DFT results

We ran MACE-MPA-0 (machine-learned potential) on InSbTe$_2$ in #123 and found that its formation energy is -0.17 eV/atom.

We ran DFT (r2SCAN) on Ta$_2$NbPt in #123 and found that its formation energy is -0.36 eV/atom.

When MgTlInZnF6 in F-43m is calculated with hybrid DFT (HSE06), the formation energy is -2.51 eV/atom.

When ZrTi$_2$Se$_6$ in #148 is calculated with r²SCAN+D3(BJ), the formation energy is -1.38 eV/atom.

When CsHSe in #107 is calculated with RPA@r²SCAN, the formation energy is -0.82 eV/atom. As measured, CsHSe (Pm-3m) has a formation enthalpy of -36.7 kcal/mol, or -0.53 eV/atom (298 K).

When MgTiIrZn in #216 is calculated with DFT (r2SCAN), the formation energy is -0.50 eV/atom.

We ran DFT-PBEsol on CuAlC$_4$N$_4$ in #215 and found that its formation energy is 0.27 eV/atom.

We ran hybrid DFT (HSE06) on Pt2Co3 in R-3m and found that its formation energy is -0.26 eV/atom.

When Ta$_3$WCo$_2$ in #42 is calculated with MS0, the formation energy is -0.19 eV/atom.

We ran DFT-PBEsol on MgPtO$_3$ in #63 and found that its formation energy is -1.41 eV/atom.

When ScSbO$_4$ in #65 is calculated with DFT (r2SCAN), the formation energy is -2.61 eV/atom.

We ran WC on Na2GaI3 in Immm and found that its formation energy is -1.10 eV/atom.

When InGa$_2$BSb$_4$ in #6 is calculated with MACE-MPA-0 (machine-learned potential), the formation energy is 0.10 eV/atom.

When CaYTiPt$_2$ in #119 is calculated with rVV10 (remark: doubtful: it includes the strain energy of another functional's geometry), the formation energy is -0.75 eV/atom.

We ran DFT-PBEsol on HfSn$_2$SiO$_8$ in #35 and found that its formation energy is -2.42 eV/atom.

When antiperovskite Mg$_3$NSb is calculated with hybrid DFT (HSE06) (remark: doubtful: it includes the strain energy of another functional's geometry), the formation energy is -0.70 eV/atom.